Calculated properties

Li<sub>4</sub>PCl (#166) (-3% (0001) biaxial strain) was studied in vdW-DF-cx, where its E<sub>strain</sub> equals 8.848 meV/atom and its direction-averaged in-plane stress σ<sub>ip</sub> (positive for tension) equals -2.697 GPa.
Within rigid-ion Morse (force field), anatase-type tin dioxide (+3% strain along [001], no Poisson relaxation) is found to have an E<sub>strain</sub> of 7.229 meV/atom and a σ (uniaxial, tension positive) of 5.711 GPa.
ScInGa2N4 (Pm) (+4.5% uniaxial strain along [100]) was studied in GGA-PBE, where its E<sub>strain</sub> equals 15.10 meV/atom and its σ (uniaxial, tension positive) equals 8.218 GPa.
Within Tersoff (force field), Ge3Si5 (Cmm2) (+0.8% uniaxial strain along [010]) is found to have an E<sub>strain</sub> of 0.635 meV/atom and a σ (uniaxial, tension positive) of 1.188 GPa.
Bi2Ru2O7 (Fd-3m) (-0.5% biaxial strain in the (001) plane) was studied in PET-OMat-S+D3(BJ) (machine-learned potential), where its E<sub>strain</sub> equals 0.540 meV/atom and its direction-averaged in-plane stress σ<sub>ip</sub> (positive for tension) equals -1.426 GPa.
A two-dimensional (2D) nanosheet of TiPtSe<sub>2</sub>Te<sub>2</sub> (+2% uniaxial strain along the shortest lattice vector) was studied in r²SCAN, where its E<sub>strain</sub> equals 2.559 meV/atom and its in-plane uniaxial stress (+ tensile, − compressive) equals 1.182 N/m.
SbNi<sub>2</sub>AlO<sub>6</sub> (#146) ((0001) biaxial strain, ε<sub>∥</sub> = +2%, ε<sub>⊥</sub> = 0) was studied in PET-OMat-S (machine-learned potential), where its E<sub>strain</sub> equals 11.37 meV/atom and its direction-averaged in-plane stress σ<sub>ip</sub> (positive for tension) equals 8.454 GPa.
A two-dimensional (2D) nanosheet of antimony oxysulfide (in-plane uniaxial ε = +2.4%, ⊥ shortest lattice translation) was studied in MACE-MPA-0 (machine-learned potential), where its E<sub>strain</sub> equals 1.610 meV/atom and its in-plane uniaxial stress (+ tensile, − compressive) equals 0.500 N/m.
Within GGA-PBEsol, Na3LiS4 (P3m1) (-1% biaxial strain in the (0001) plane) is found to have an E<sub>strain</sub> of 1.338 meV/atom and a direction-averaged in-plane stress σ<sub>ip</sub> (positive for tension) of -0.846 GPa.
Within PET-MAD-S 1.6 (machine-learned potential), Pt2GeSi (Pmn21) (-0.75% biaxial strain in the (010) plane) is found to have an E<sub>strain</sub> of 1.000 meV/atom and a direction-averaged in-plane stress σ<sub>ip</sub> (positive for tension) of -1.425 GPa.
ordered Zr<sub>0.25</sub>Ti<sub>0.75</sub>O<sub>2</sub> (#8) (-3% (100) biaxial strain) was studied in GFN1-xTB (tight binding), where its E<sub>strain</sub> equals 14.01 meV/atom and its direction-averaged in-plane stress σ<sub>ip</sub> (positive for tension) equals -6.741 GPa.
L12 PtAu3 (Pm-3m) (+0.5% uniaxial strain along [111]) was studied in r²SCAN, where its E<sub>strain</sub> equals 0.140 meV/atom and its σ (uniaxial, tension positive) equals 0.478 GPa.
Within PBE+D3(BJ), 2H-WSe2 (P63/mmc) (-4.5% uniaxial strain along [0001], other dimensions held) is found to have an E<sub>strain</sub> of 11.66 meV/atom and a σ (uniaxial, tension positive) of -4.664 GPa.
RhCu<sub>2</sub>Al<sub>6</sub> (#12) (+1% strain applied along the [100] axis) was studied in GGA-PBE, where its E<sub>strain</sub> equals 0.644 meV/atom and its σ (uniaxial, tension positive) equals 1.390 GPa.
LaIr<sub>3</sub> (#166) (-0.8% (0001) biaxial strain) was studied in GGA-PBEsol, where its E<sub>strain</sub> equals 2.858 meV/atom and its direction-averaged in-plane stress σ<sub>ip</sub> (positive for tension) equals -3.180 GPa.
ZrSi<sub>2</sub>O<sub>6</sub> (#5) (+2% strain along [100], no Poisson relaxation) was studied in GGA-PBE, where its E<sub>strain</sub> equals 1.569 meV/atom and its σ (uniaxial, tension positive) equals 1.941 GPa.
Within PET-OMat-S (machine-learned potential), TiSi (Cmmm) (+2% biaxial strain in the (100) plane) is found to have an E<sub>strain</sub> of 5.980 meV/atom and a direction-averaged in-plane stress σ<sub>ip</sub> (positive for tension) of 3.316 GPa.
Ta<sub>2</sub>Mo<sub>2</sub>Co<sub>11</sub>Ni (#38) ((001) biaxial strain, ε<sub>∥</sub> = -2.25%, ε<sub>⊥</sub> = 0) was studied in MACE-MPA-0 (machine-learned potential), where its E<sub>strain</sub> equals 21.83 meV/atom and its direction-averaged in-plane stress σ<sub>ip</sub> (positive for tension) equals -13.94 GPa.
Within PET-OMAD-S (machine-learned potential), ordered ZrGa<sub>1.5</sub>Al<sub>1.5</sub> (#119) (+0.8% (001) biaxial strain) is found to have an E<sub>strain</sub> of 1.260 meV/atom and a direction-averaged in-plane stress σ<sub>ip</sub> (positive for tension) of 1.489 GPa.
Mg<sub>2</sub>AsCl (#160) (+3% (0001) biaxial strain) was studied in GGA-PBEsol, where its E<sub>strain</sub> equals 10.96 meV/atom and its direction-averaged in-plane stress σ<sub>ip</sub> (positive for tension) equals 2.175 GPa.
Within GGA-PBE, ordered Mg<sub>0.5</sub>Zn<sub>0.5</sub>O (#31) (-1.6% strain applied along the [001] axis) is found to have an E<sub>strain</sub> of 1.104 meV/atom and a σ (uniaxial, tension positive) of -1.783 GPa.
CePbGa<sub>2</sub>O<sub>6</sub> (#155) (-2.25% strain along [0001], no Poisson relaxation) was studied in GGA-PBE, where its E<sub>strain</sub> equals 5.016 meV/atom and its σ (uniaxial, tension positive) equals -5.617 GPa.
stannite-type CZTS (+1% strain applied along the [001] axis) was studied in GGA-PBE, where its E<sub>strain</sub> equals 0.304 meV/atom and its σ (uniaxial, tension positive) equals 0.503 GPa.
Within PET-OMAD-S (machine-learned potential), Ga<sub>2</sub>AlPAs<sub>2</sub> (#119) (-2.4% (100) biaxial strain) is found to have an E<sub>strain</sub> of 11.63 meV/atom and a direction-averaged in-plane stress σ<sub>ip</sub> (positive for tension) of -3.594 GPa.
Within rigid-ion Morse (force field), scheelite-type zirconium silicate ((001) biaxial strain, ε<sub>∥</sub> = +1%, ε<sub>⊥</sub> = 0) is found to have an E<sub>strain</sub> of 4.370 meV/atom and a direction-averaged in-plane stress σ<sub>ip</sub> (positive for tension) of 6.860 GPa.
Within r²SCAN, AlBNAs (#160) ((0001) biaxial strain, ε<sub>∥</sub> = -2.25%, ε<sub>⊥</sub> = 0) is found to have an E<sub>strain</sub> of 18.07 meV/atom and a direction-averaged in-plane stress σ<sub>ip</sub> (positive for tension) of -10.85 GPa.
Within CHGNet 0.3.0 (machine-learned potential), lead telluride (#194) ((0001) biaxial strain, ε<sub>∥</sub> = -4.5%, ε<sub>⊥</sub> = 0) is found to have an E<sub>strain</sub> of 35.36 meV/atom and a direction-averaged in-plane stress σ<sub>ip</sub> (positive for tension) of -3.910 GPa.
Within PET-OMAD-S (machine-learned potential), a two-dimensional (2D) nanosheet of CdGeI<sub>6</sub> (biaxial in-plane strain ε = +0.8%) is found to have an E<sub>strain</sub> of 0.394 meV/atom and an avg. in-plane σ<sub>2D</sub> (tension > 0) of 0.135 N/m.
B<sub>2</sub>S<sub>2</sub>Te (#109) (-2.4% strain applied along the [110] axis) was studied in GGA-PBE, where its E<sub>strain</sub> equals 4.011 meV/atom and its σ (uniaxial, tension positive) equals -3.157 GPa.
Within PET-OMat-S (machine-learned potential), Co4HfZrSi4 (P4/mmm) (+2.4% uniaxial strain along [110]) is found to have an E<sub>strain</sub> of 6.374 meV/atom and a σ (uniaxial, tension positive) of 6.143 GPa.
2H-WTe2 (P63/mmc) (+1.5% uniaxial strain along [1-100]) was studied in rev-vdW-DF2, where its E<sub>strain</sub> equals 2.195 meV/atom and its σ (uniaxial, tension positive) equals 1.749 GPa.
A sheet of Sn2SSe (+2.4% uniaxial strain along a shortest lattice vector) was studied in SCAN, where its E<sub>strain</sub> equals 2.861 meV/atom and its in-plane uniaxial stress (+ tensile, − compressive) equals 0.810 N/m.